Calculated properties

With PBEsol, we obtain for Ru4CuAl5 (space group #83) a single-crystal elastic constant C33 of 337.9 GPa, a single-crystal elastic constant C44 of 130.3 GPa, a Voigt-Reuss-Hill Poisson ratio ν_VRH of 0.257, a polycrystalline longitudinal sound velocity of 6.786 km/s, a transverse acoustic velocity v_T in polycrystalline form of 3.879 km/s and a Debye temperature from elastic constants of 543.7 K.

With PBEsol, we obtain for YNb2Ru3 (space group #123) a single-crystal elastic constant C33 of 195.8 GPa, a single-crystal elastic constant C44 of 56.76 GPa, a Voigt-Reuss-Hill Poisson ratio ν_VRH of 0.338, a polycrystalline longitudinal sound velocity of 5.093 km/s, a transverse acoustic velocity v_T in polycrystalline form of 2.520 km/s and a Debye temperature from elastic constants of 329.2 K.

With PBEsol, we obtain for Sn3Sb2As (space group #139) a single-crystal elastic constant C33 of 142.9 GPa, a single-crystal elastic constant C44 of 17.75 GPa, a Voigt-Reuss-Hill Poisson ratio ν_VRH of 0.292, a polycrystalline longitudinal sound velocity of 3.830 km/s, a transverse acoustic velocity v_T in polycrystalline form of 2.077 km/s and a Debye temperature from elastic constants of 231.0 K.

With r²SCAN, we obtain for Sr2RhAgN (space group #123) a single-crystal elastic constant C33 of 275.6 GPa, a single-crystal elastic constant C44 of 24.51 GPa, a Voigt-Reuss-Hill Poisson ratio ν_VRH of 0.282, a polycrystalline longitudinal sound velocity of 4.410 km/s, a transverse acoustic velocity v_T in polycrystalline form of 2.432 km/s and a Debye temperature from elastic constants of 287.0 K.

With PBEsol, we obtain for NiB4 (space group #166) a single-crystal elastic constant C33 of 587.0 GPa, a single-crystal elastic constant C44 of 214.6 GPa, a Voigt-Reuss-Hill Poisson ratio ν_VRH of 0.239, a polycrystalline longitudinal sound velocity of 10.14 km/s, a transverse acoustic velocity v_T in polycrystalline form of 5.936 km/s and a Debye temperature from elastic constants of 1015 K.

With PBEsol, we obtain for Ti4CuBi2 (space group I4/mcm) a single-crystal elastic constant C33 of 167.7 GPa, a single-crystal elastic constant C44 of 38.91 GPa, a Voigt-Reuss-Hill Poisson ratio ν_VRH of 0.308, a polycrystalline longitudinal sound velocity of 4.170 km/s, a transverse acoustic velocity v_T in polycrystalline form of 2.195 km/s and a Debye temperature from elastic constants of 274.3 K.

With r²SCAN, we obtain for PtPdNi2Si2 (space group #99) a single-crystal elastic constant C33 of 386.7 GPa, a single-crystal elastic constant C44 of 80.31 GPa, a Voigt-Reuss-Hill Poisson ratio ν_VRH of 0.337, a polycrystalline longitudinal sound velocity of 5.550 km/s, a transverse acoustic velocity v_T in polycrystalline form of 2.752 km/s and a Debye temperature from elastic constants of 395.3 K.

Calculations on Zr3Rh2AuAl3 (space group #189) with PBEsol yield a single-crystal elastic constant C33 of 170.7 GPa, a single-crystal elastic constant C44 of 85.38 GPa, a Voigt-Reuss-Hill Poisson ratio ν_VRH of 0.326, a polycrystalline longitudinal sound velocity of 5.412 km/s, a transverse acoustic velocity v_T in polycrystalline form of 2.752 km/s and a Debye temperature from elastic constants of 354.8 K.

With r²SCAN, we obtain for CaPd2Au4 (space group #139) a single-crystal elastic constant C33 of 201.1 GPa, a single-crystal elastic constant C44 of 27.77 GPa, a Voigt-Reuss-Hill Poisson ratio ν_VRH of 0.371, a polycrystalline longitudinal sound velocity of 3.585 km/s, a transverse acoustic velocity v_T in polycrystalline form of 1.624 km/s and a Debye temperature from elastic constants of 206.0 K.

Calculations on InMnGaF6 (space group #149) with PBEsol yield a single-crystal elastic constant C33 of 34.48 GPa, a single-crystal elastic constant C44 of 10.06 GPa, a maximum atom-resolved spin moment of 4.352 μB, a Voigt-Reuss-Hill Poisson ratio ν_VRH of 0.360, a polycrystalline longitudinal sound velocity of 3.628 km/s and a transverse acoustic velocity v_T in polycrystalline form of 1.698 km/s.

Calculations on Ru5Ir (space group #189) with PBEsol yield a single-crystal elastic constant C33 of 722.3 GPa, a single-crystal elastic constant C44 of 199.3 GPa, a Voigt-Reuss-Hill Poisson ratio ν_VRH of 0.246, a polycrystalline longitudinal sound velocity of 6.711 km/s, a transverse acoustic velocity v_T in polycrystalline form of 3.897 km/s and a Debye temperature from elastic constants of 541.6 K.

With PBEsol, we obtain for Pb6Se5Te (space group #164) a single-crystal elastic constant C33 of 74.14 GPa, a single-crystal elastic constant C44 of 47.32 GPa, a Voigt-Reuss-Hill Poisson ratio ν_VRH of 0.261, a polycrystalline longitudinal sound velocity of 3.303 km/s, a transverse acoustic velocity v_T in polycrystalline form of 1.878 km/s and a Debye temperature from elastic constants of 201.8 K.

With PBEsol, we obtain for HfTaGaC (space group #164) a single-crystal elastic constant C33 of 293.8 GPa, a single-crystal elastic constant C44 of 130.5 GPa, a Voigt-Reuss-Hill Poisson ratio ν_VRH of 0.223, a polycrystalline longitudinal sound velocity of 5.227 km/s, a transverse acoustic velocity v_T in polycrystalline form of 3.122 km/s and a Debye temperature from elastic constants of 418.1 K.

With PBEsol, we obtain for Nb2CrCo (space group P4/mmm) a single-crystal elastic constant C33 of 356.4 GPa, a single-crystal elastic constant C44 of 44.53 GPa, a Voigt-Reuss-Hill Poisson ratio ν_VRH of 0.381, a polycrystalline longitudinal sound velocity of 5.870 km/s, a transverse acoustic velocity v_T in polycrystalline form of 2.573 km/s and a Debye temperature from elastic constants of 358.4 K.

With SOGGA11, we obtain for VMoC (space group #156) a single-crystal elastic constant C33 of 419.8 GPa, a single-crystal elastic constant C44 of 100.3 GPa and a Voigt-Reuss-Hill Poisson ratio ν_VRH of 0.247.

With PBEsol, we obtain for RuNiCuAl2 (space group #107) a single-crystal elastic constant C33 of 264.3 GPa, a single-crystal elastic constant C44 of 118.1 GPa, a Voigt-Reuss-Hill Poisson ratio ν_VRH of 0.286, a polycrystalline longitudinal sound velocity of 6.422 km/s, a transverse acoustic velocity v_T in polycrystalline form of 3.516 km/s and a Debye temperature from elastic constants of 505.3 K.

Calculations on CaYPt4Sn2 (space group #187) with PBEsol yield a single-crystal elastic constant C33 of 158.5 GPa, a single-crystal elastic constant C44 of 47.10 GPa, a Voigt-Reuss-Hill Poisson ratio ν_VRH of 0.330, a polycrystalline longitudinal sound velocity of 3.893 km/s, a transverse acoustic velocity v_T in polycrystalline form of 1.961 km/s and a Debye temperature from elastic constants of 241.8 K.

With LDA, we obtain for Co2GaGe2 (space group #164) a single-crystal elastic constant C33 of 350.9 GPa, a single-crystal elastic constant C44 of 61.04 GPa, a Voigt-Reuss-Hill Poisson ratio ν_VRH of 0.319, a polycrystalline longitudinal sound velocity of 5.445 km/s, a transverse acoustic velocity v_T in polycrystalline form of 2.808 km/s and a Debye temperature from elastic constants of 398.1 K.

With PBEsol, we obtain for TiNb2Zn6 (space group #191) a single-crystal elastic constant C33 of 225.2 GPa, a single-crystal elastic constant C44 of 97.28 GPa, a Voigt-Reuss-Hill Poisson ratio ν_VRH of 0.234, a polycrystalline longitudinal sound velocity of 5.809 km/s, a transverse acoustic velocity v_T in polycrystalline form of 3.425 km/s and a Debye temperature from elastic constants of 459.6 K.

Calculations on Zr2Pd3NiAl2 (space group #156) with PBEsol yield a single-crystal elastic constant C33 of 260.0 GPa, a single-crystal elastic constant C44 of 49.40 GPa, a Voigt-Reuss-Hill Poisson ratio ν_VRH of 0.344, a polycrystalline longitudinal sound velocity of 5.470 km/s, a transverse acoustic velocity v_T in polycrystalline form of 2.664 km/s and a Debye temperature from elastic constants of 352.5 K.

With rVV10, we obtain for Ni2SeS3 (space group #164) a single-crystal elastic constant C33 of 57.40 GPa, a single-crystal elastic constant C44 of 15.95 GPa and a Voigt-Reuss-Hill Poisson ratio ν_VRH of 0.299.

With PBEsol, we obtain for Y3PdAl3Si2 (space group #189) a single-crystal elastic constant C33 of 188.8 GPa, a single-crystal elastic constant C44 of 97.29 GPa, a Voigt-Reuss-Hill Poisson ratio ν_VRH of 0.230, a polycrystalline longitudinal sound velocity of 6.193 km/s, a transverse acoustic velocity v_T in polycrystalline form of 3.665 km/s and a Debye temperature from elastic constants of 453.6 K.

Calculations on MgScIr2Ga2 (space group #164) with PBEsol yield a single-crystal elastic constant C33 of 134.8 GPa, a single-crystal elastic constant C44 of 67.01 GPa, a Voigt-Reuss-Hill Poisson ratio ν_VRH of 0.290, a polycrystalline longitudinal sound velocity of 4.486 km/s, a transverse acoustic velocity v_T in polycrystalline form of 2.440 km/s and a Debye temperature from elastic constants of 325.6 K.

With HSE06, we obtain for HfZrAu2 (space group #99) a single-crystal elastic constant C33 of 212.7 GPa, a single-crystal elastic constant C44 of 83.13 GPa, a Voigt-Reuss-Hill Poisson ratio ν_VRH of 0.295, a polycrystalline longitudinal sound velocity of 4.098 km/s, a transverse acoustic velocity v_T in polycrystalline form of 2.211 km/s and a Debye temperature from elastic constants of 272.5 K.